According to r2SCAN+D4, orthorhombic CNCl (Pmmn, orthorhombic) has a net magnetic moment μ of 0.00 μB/atom.

At the r²SCAN level, C14 Laves phase TiCr2 shows a net magnetic moment μ of 0.00 μB/atom.

At the r²SCAN level, tetragonal Li5PSe (P4/mmm, tetragonal) shows a net magnetic moment μ of 0.00 μB/atom.

According to r²SCAN, tetragonal LiPb2GdS4 (I4/mmm, tetragonal) has a net magnetic moment μ of 0.00 μB/atom.

At the vdW-DF3-opt2 level, Cs2NaAlP2 (Ibam) shows a net magnetic moment μ of 0.00 μB/atom.

At the r2SCANh level, BaHgO2 (Pnnm) shows a net magnetic moment μ of 0.00 μB/atom.

According to HSEsol, Ba2SbI (Fm-3m) has a net magnetic moment μ of 0.00 μB/atom.

At the r2SCAN+rVV10 level, rhombohedral AsCl7 (R3m, rhombohedral) shows a net magnetic moment μ of 0.00 μB/atom.

According to r²SCAN, monoclinic Ca3P3N7 (P2/c, monoclinic) has a net magnetic moment μ of 0.00 μB/atom.

According to r²SCAN, monoclinic Ca5Si2N6 (Cm, monoclinic) has a net magnetic moment μ of 0.00 μB/atom.

At the r²SCAN level, hexagonal TiRh6B3 (P6_3mc, hexagonal) shows a net magnetic moment μ of 0.00 μB/atom.

At the r²SCAN level, La2Ir3Ge5 (Ibam) shows a net magnetic moment μ of 0.00 μB/atom.

At the r2SCAN+rVV10 level, rhombohedral Tl2HgO2 (R-3m, rhombohedral) shows a net magnetic moment μ of 0.00 μB/atom.

According to r²SCAN, monoclinic LuSnTaO6 (P2_1/c, monoclinic) has a net magnetic moment μ of 0.00 μB/atom.

At the HSEsol level, hexagonal TlLaSe2 (P6_3/mmc, hexagonal) shows a net magnetic moment μ of 0.00 μB/atom.

At the r²SCAN level, monoclinic Lu3FeO6 (Cm, monoclinic) shows a net magnetic moment μ of 0.00 μB/atom.

At the rev-vdW-DF2 level, Hg3Te2I2 (C2) shows a net magnetic moment μ of 0.00 μB/atom.

According to r²SCAN, LaRuIn5 (P4/mmm) has a net magnetic moment μ of 0.00 μB/atom.

According to r²SCAN, TiSi2O6 (I-42d) has a net magnetic moment μ of 0.00 μB/atom.

According to r²SCAN, orthorhombic Li2MnTeSe (I2_12_12_1, orthorhombic) has a net magnetic moment μ of 0.00 μB/atom.

At the r²SCAN level, cubic Pd7TlB (F-43m, cubic) shows a net magnetic moment μ of 0.00 μB/atom.

According to HSEsol, RbAgHgTe2 (Cccm) has a net magnetic moment μ of 0.00 μB/atom.

According to r2SCAN+D4, orthorhombic HfGeTe4 (Cmc2_1, orthorhombic) has a net magnetic moment μ of 0.00 μB/atom.

At the PBE level, trigonal Ni7Ga9 (P-31m, trigonal) shows a net magnetic moment μ of 0.00 μB/atom.

At the PBE level, cubic Na2CaBr4 (Fd-3m, cubic) shows a net magnetic moment μ of 0.00 μB/atom.

At the r2SCAN+U+rVV10 level, monoclinic MoBr2Cl (C2/c, monoclinic) shows a net magnetic moment μ of 0.75 μB/atom.

At the r²SCAN level, orthorhombic Na3OsN3 (Cmc2_1, orthorhombic) shows a net magnetic moment μ of 0.00 μB/atom.

According to r2SCAN+U, rhombohedral LuUO4 (R-3m, rhombohedral) has a net magnetic moment μ of 0.00 μB/atom.

At the r2SCAN+D3 level, triclinic NOCl2 (P-1, triclinic) shows a net magnetic moment μ of 0.00 μB/atom.

According to PBE, KVMnH7 (C2/m) has a net magnetic moment μ of 0.10 μB/atom.

At the HSE06 level, trigonal LaCuCdAs2 (P3m1, trigonal) shows a net magnetic moment μ of 0.00 μB/atom.

At the PBE level, tetragonal LiCoAs (P4/nmm, tetragonal) shows a net magnetic moment μ of 0.00 μB/atom.